DFT results

Boltzmann equation in r²SCAN gives pyrochlore Er$_{2}$Ti$_{2}$O$_{7}$ a mean phonon Γ/ω (r2SCAN, 300 K) of 24.3 %.